Calculated properties

SiC (F-43m), Al on Si's site at the C core of the 90° Shockley partial, Burgers vector 1/6⟨112⟩, line along ⟨110⟩, glide plane (111), core structure: glide set, with the double-period reconstruction, one defect per 12.3 Å of line; r2SCAN (remark: this method missed its lab check in Si); segregation energy to the dislocation with E$_{F}$ at VBM + 0.52 eV, sign chosen so that positive means attraction 0.51 eV; segregation energy to the dislocation with E$_{F}$ at VBM + 1.72 eV, sign chosen so that positive means attraction 0.51 eV
Si (Fd-3m), Si-site Mn impurity at the 90-degree Shockley partial dislocation, Burgers vector 1/6⟨112⟩, line along ⟨110⟩, glide plane (111), core structure: glide set, with the double-period reconstruction, one defect per 15.4 Å of line; r2SCAN (remark: this method missed its lab check); segregation energy to the dislocation with E$_{F}$ at VBM + 0.07 eV, sign chosen so that positive means attraction 0.87 eV; segregation energy to the dislocation with E$_{F}$ at VBM + 0.59 eV, sign chosen so that positive means attraction 1.17 eV
GaAs (F-43m), interstitial Be at the Ga core of the 90° Shockley partial, Burgers vector 1/6⟨112⟩, line along ⟨110⟩, glide plane (111), core structure: glide set, with the double-period reconstruction, one defect per 16.0 Å of line; r2SCAN (remark: this method missed its lab check in Si); defect–dislocation interaction energy at defect charge q = 0, with attraction counted as positive 1.29 eV